DFT results

With HSE06 hybrid DFT, we obtain for ordered La3MnIn0.5Ga0.5S7 (P3) (remark: not the ground state) a total magnetic moment per atom of 0.42 Bohr magnetons per atom. Calculations on Mo4CrW3Mn4Al4 (P-43m) with r2SCAN meta-GGA (remark: not the ground state; doubtful) yield a total magnetic moment per atom of 0.99 Bohr magnetons per atom. With DFT (PBEsol), we obtain for Hf6FeCo2N6 (Fmmm) a total magnetic moment per atom of 0.08 Bohr magnetons per atom. With DFT-LDA, we obtain for CoPtCu2 (P4mm) a total magnetic moment per atom of 0.44 Bohr magnetons per atom.